Simulation summary

At the PET-OMAD-S+D3(BJ) (machine-learned potential) level, Sc<sub>2</sub>Te<sub>2</sub>ClI (No. 156) shows a ΔH<sub>f</sub> of -1.5 eV/atom.
According to PBE, Sn<sub>5</sub>S<sub>2</sub>SeTe<sub>2</sub> (No. 107) has a ΔH<sub>f</sub> of -0.3 eV/atom.